Simulation summary

Ca3Pu2ZrN6 in C2/m, monoclinic by r²SCAN -> first-neighbor distance r(Zr–N) 2.28 Å, first-neighbor distance r(Pu–N) 2.36 Å, first-neighbor distance r(Ca–N) 2.51 Å
Ag5SbS4 in Immm, orthorhombic by r2SCAN + spin-orbit coupling -> valence-band spin splitting 0.00 meV, α (VB spin splitting) 0.00 eV Å, CB spin splitting 0.00 meV, conduction band spin splitting parameter αc 0.00 eV Å
LiTl3Zr2S6 in C2/m, monoclinic by r²SCAN -> electron effective mass in a direction tilted 2 degrees from the a axis 1.1 m₀, me*[010] 1.1 m₀, effective mass of electrons at an angle of 2° to the normal of the ab plane 2.1 m₀
Sm2Cr2C3 in C2/m, monoclinic by r²SCAN -> C44 43.5 GPa, C55 79.6 GPa, C66 87.7 GPa, C15 -27.0 GPa, C25 13.6 GPa, C35 27.1 GPa